According to DFT (LDA), tetragonal PbSn4S5 (100) (space group I4, tetragonal) (4.6 Å slab) (remark: doubtful: it includes the strain energy of another functional's geometry) has a surface formation energy of 0.4 J m-2.
According to HISS, a slab model of the (10-10) surface of Zr6AlAs2 (ca. 13 Å thick, in the ordered crystal's own setting, outermost Zr sites occupied by Ti) has a mean density of states in a window of roughly ±0.2 eV centred on E_F of 0.343 states/eV per atom, a spin polarisation near the Fermi level of 3.97 % and a largest local spin magnetic moment μ_spin of 1.473 μ_B.
At the AM05 level, trigonal K3ScTa2O9 (space group P-3m1, trigonal) shows a mean density of states in a window of roughly ±0.4 eV centred on E_F of 0.574 states/eV per atom.
According to DFT (PBEsol), tetragonal FeGaAl (space group I4mm, tetragonal) has a VRH shear modulus G of 101.2 GPa, a VRH-averaged elastic modulus E of 250.4 GPa, a c11 of 252.5 GPa, a c12 of 116.8 GPa, a c13 of 117.5 GPa and a c33 of 225.4 GPa.
According to DFT (LDA), hexagonal Hf6PdGa2 (10-10) (space group P-62m, hexagonal) (6.7 Å slab) (remark: doubtful: it includes the strain energy of another functional's geometry) has a surface formation energy of 2.4 J m-2.
At the DFT (r2SCAN) level, a neutral O interstitial defect in monoclinic InGa7P5As3 (space group Pm, monoclinic) (32-atom supercell, elemental reference states) shows an energy of formation of -1.1 eV.
According to DFT (r2SCAN), hexagonal ScCo2C (space group P6222, hexagonal) has an a of 4.699 Å and a lattice parameter c of 7.035 Å.
According to PET-OMat-S (machine-learned potential), orthorhombic RuCoCu2Al5 (space group Imm2, orthorhombic) has a bulk modulus B_0 of 97 GPa.